PBEsol predicts that a foreign Au atom on the (111) crystal face of copper (Cu) [Fm-3m] ((557) vicinal, no reconstruction, ⟨110⟩/{100} steps, terrace width 12.4 Å, Au terrace adatom (fcc hollow), Au–Au separation 7.6 Å along the step direction) has a vertical distance above the unrelaxed terrace plane of 1.95 angstrom and a d_min(Au-Cu) of 2.49 angstrom.